Computed values

ωB97X-D3(BJ) predicts that the exchange reaction MoHCl4(g) + SiH4(g) → MoH2Cl3(g) + SiH3Cl(g) has a Mo-Cl distance (reacting bond in the first reactant) of 2.26 Å, a Mo-Cl Mayer bond order (reacting bond in the first reactant) of 1.12, a Hirshfeld charge on the Mo in the first reactant of 0.61 e, a Si-H distance (reacting bond in the second reactant) of 1.48 Å, a Si-H Mayer bond order (reacting bond in the second reactant) of 0.96 and a Hirshfeld charge on the Si in the second reactant of 0.29 e.
ωB97X-D3(BJ) gives the gas-phase reaction MoOCl4 + SiH3OSiOSiH3 → MoO(SiCl(OSiH3)2)Cl3 (second reactant: a molecular model of a twofold Si, which is a silylene; surface modeled: silica) a Mo-Cl distance (broken bond, in the product) of 3.57 Å, a Mo-Cl Mayer bond order (broken bond, in the product) of 0.06, a Mo-Si distance (new bond in the product) of 2.57 Å, a Mo-Si Mayer bond order (new bond in the product) of 0.81, a Si-Cl distance (new bond in the product) of 2.05 Å and a Si-Cl Mayer bond order (new bond in the product) of 1.16.